crystal; symmetry; system; functional; remark; result
NaLaAg10 intermetallic; P6/mmm; -; PET-OMat-S (machine-learned potential); -; frequency of the lowest Γ-point optical mode (negative values denote imaginary frequencies) 32.16 1/cm
tungsten titanium vanadium oxide W2TiVO8; Pmmm; -; PET-OMat-S (machine-learned potential); doubtful: it relaxed to a cell whose proportions differ from the given one's by over 8%; frequency of the lowest Γ-point optical mode (negative values denote imaginary frequencies) -250.2 1/cm
ordered In0.5Ga0.5Se; P63mc; -; PET-OMAD-S+D3(BJ) (machine-learned potential); -; frequency of the lowest Γ-point optical mode (negative values denote imaginary frequencies) 19.00 1/cm
YScInN3; P3m1; -; PBEsol; -; "frequency of the lowest Γ-point optical mode (negative values denote imaginary frequencies) 67.61 1/cm; ε∞ (isotropic average) 9.525; mean long-wavelength refractive index 3.086"
rubidium tantalate (RbTaO3); R3m; -; PBE; -; "frequency of the lowest Γ-point optical mode (negative values denote imaginary frequencies) 139.9 1/cm; ε∞ (isotropic average) 5.152; mean long-wavelength refractive index 2.270; birefringence n∥ − n⊥ relative to the optic axis -0.066"
iridium monosilicide (IrSi); P213; under uniaxial strain of -0.5% in the [001] direction; CHGNet 0.3.0 (machine-learned potential); -; frequency of the lowest Γ-point optical mode (negative values denote imaginary frequencies) 58.47 1/cm
tin monoxide (SnO); -; freestanding sheet, both in-plane lattice constants changed by +0.5%; LDA; -; frequency of the lowest Γ-point optical mode (negative values denote imaginary frequencies) 95.89 1/cm
CdZn3SO3; Pm; +1.5% biaxial (001) strain at constant perpendicular cell length; PET-OMat-S (machine-learned potential); -; frequency of the lowest Γ-point optical mode (negative values denote imaginary frequencies) 45.05 1/cm
Pb3S2Te; P-3m1; -; LDA; -; frequency of the lowest Γ-point optical mode (negative values denote imaginary frequencies) 31.47 1/cm
InAlPAs; R3m; +3% biaxial (0001) strain at constant perpendicular cell length; GFN1-xTB (tight binding); -; frequency of the lowest Γ-point optical mode (negative values denote imaginary frequencies) 34.16 1/cm
ordered Ge0.75Si0.25; P-4m2; -2% equibiaxial strain in (100); r2SCAN; -; frequency of the lowest Γ-point optical mode (negative values denote imaginary frequencies) 90.54 1/cm
fluorite-type cobalt disilicide; Fm-3m; -2.25% biaxial (110) strain at constant perpendicular cell length; GFN1-xTB (tight binding); -; frequency of the lowest Γ-point optical mode (negative values denote imaginary frequencies) 344.0 1/cm
hcp silver; -; under uniaxial strain of +1% in the [0001] direction, other dimensions fixed; PET-OMAD-S (machine-learned potential); -; frequency of the lowest Γ-point optical mode (negative values denote imaginary frequencies) 73.20 1/cm
Ruddlesden-Popper strontium orthostannate; I4/mmm; +2.4% biaxial (100) strain at constant perpendicular cell length; SevenNet-0 (machine-learned potential); -; frequency of the lowest Γ-point optical mode (negative values denote imaginary frequencies) 42.48 1/cm
InAlAsBi; Pmm2; -; PBE+D3; -; frequency of the lowest Γ-point optical mode (negative values denote imaginary frequencies) 38.10 1/cm
WMoS2Te2; P-6m2; shear strain of +1.5% between the [11-20] and [0001] directions; MACE-MPA-0+D3(BJ) (machine-learned potential); -; frequency of the lowest Γ-point optical mode (negative values denote imaginary frequencies) 15.71 1/cm